the gas-phase dissociative electron attachment e⁻ + Te(NH2)(NEtMe) → Te(NEtMe)⁻ + NH2 by B2GP-PLYP-D3(BJ)//ωB97X-D3(BJ) (remark: not checked against measurements) → thermochemical threshold energy at 0 K 0.57 eV
the gas-phase dissociative ionization e⁻ + Ni(CO)(PMe3) → Ni(PMe3)⁺ + CO + 2 e⁻ by ωB97M-V//ωB97X-D3(BJ) (remark: not checked against measurements; far from the other functionals; the double hybrid and the other functionals disagree) → thermochemical threshold energy at 0 K 7.25 eV
gas-phase dissociative ionization e⁻ + Ir(Me-amd)(cod) → Ir(cod) + Me-amd⁺ (rearranged) + 2 e⁻, Me-amd: N,N'-dimethylacetamidinato, cod: 1,5-cyclooctadiene by B2GP-PLYP-D3(BJ)//ωB97X-D3(BJ) (remark: not checked against measurements) → thermochemical threshold energy at 0 K 13.18 eV
the gas-phase dissociative electron attachment e⁻ + Sb(CF3)Cl2 → SbCl2⁻ + CF3 by PBE0-D3(BJ)//ωB97X-D3(BJ) (remark: not checked against measurements; a ground state's spin is unsure) → thermochemical threshold energy at 0 K 0.35 eV